monoclinic Mn3Na2Cl8 (space group C2/m); r2SCAN+U shifted to the HSE06 gap; refractive index at long wavelengths: 1.70; electronic permittivity: 2.90; refractive index at 589 nm: 1.73; birefringence at long wavelengths: 0.016; birefringence at 589 nm: 0.017; Abbe number: 42
Hg3MnO2F6 (space group P-3m1); r2SCAN+U+rVV10 shifted to the HSE06 gap; refractive index at long wavelengths: 1.85; electronic permittivity: 3.41; refractive index at 589 nm: 1.90; birefringence at long wavelengths: 0.154; birefringence at 589 nm: 0.169; Abbe number: 22